Simulation summary

PBE0-D3(BJ)//ωB97X-D3(BJ) gives the gas-phase dissociation Et2O → OEt + C2H5 (parent molecule: diethyl ether) (remark: not checked against measurements; a structure keeps a stray imaginary mode) a bond dissociation energy at 0 K of 3.36 eV.

r²SCAN predicts that a-In-Ga-Zn-O (In:Ga:Zn = 2:1:3) containing an F_i defect (site of a threefold-coordinated fluoride anion at charge -1, F–Zn distances of 1.97, 2.05 and 2.45 Å, Fermi energy at the conduction band edge, with respect to ½F₂) (remark: a learned potential made the glass; not checked against measurements; one site in one model) has a formation energy (charge -1) of -2.96 eV.

PBEsol gives Co_Al in NiAl (nickel monoaluminide) (#221) a local magnetic moment of the Co defect atom along the cell's of 1.30 μB.

r²SCAN gives a Ga atom (bonded to 4 O; 2.83 Å from the defect) at interstitial H (charge -1; as H on metal; nearest metals Zn at 1.8 Å, In at 2.0 Å, Ga at 2.8 Å, Ga at 3.1 Å and In at 3.2 Å) in amorphous-phase InGaZnO₄ (remark: such values missed their lab check; a learned potential made the glass; usually not the lowest form at this charge; the sign means little, as η is near 1) a quadrupole coupling C_Q of ⁷¹Ga of -14.0 MHz and a field-gradient asymmetry η of 0.93.

HSE06 predicts that an O vacancy near the interface of amorphous Al2O3 on amorphous InGa3Zn2O8 (4.0 Å into the amorphous InGa3Zn2O8 from interface 1, at a site bonded to 2 Ga + 1 In) (remark: one site in one model; a metastable level; the glass itself may hold the carrier; a nearby site is lower; a lower state of another sort isn't counted; not converged with the cell's size; a lower structure may be missing; this method missed its lab check) has a transition level above valence band of amorphous InGa3Zn2O8 (+2/+1) of 2.74 eV, a transition level below conduction band of amorphous InGa3Zn2O8 (+2/+1) of 0.12 eV, a transition level above valence band of amorphous Al2O3 (+2/+1) of 2.50 eV and a transition level below conduction band of amorphous Al2O3 (+2/+1) of 2.94 eV.

rev-vdW-DF2//r²SCAN+rVV10 predicts that the reaction O-TiCl3* + H2O → O-TiCl2(OH)* + HCl (co-reactant's ligand exchange; following O-H* + TiCl4 → O-TiCl3* + HCl; the grafted Ti is bonded to one O and one OH of the surface) on hydroxylated anatase TiO2(001), with 4.7 terminal OH per nm² (1.28 nm² cell) (remark: r2SCAN+rVV10 missed its lab check on barriers; a higher saddle may lie on the way; the barrier may be largely the molecule's release from another site) has an activation barrier (from the adsorbed state) of 0.80 eV and a transition-state energy (relative to the separated reactants) of -0.03 eV.

rev-vdW-DF2 predicts that loss of one Cl atom from adsorbed SiClI₂ to the surface, forming SiI₂* and Cl*, on Si-terminated Mo₃Si(110) (remark: this method missed its lab check) has an activation barrier from the adsorbed reactant of 0.63 eV.

r²SCAN-D4//ωB97X-D3(BJ) gives the gas-phase dissociation MoCl5(NHMe) → MoCl4(NHMe) + Cl (remark: not checked against measurements) a bond dissociation energy at 0 K of 1.64 eV.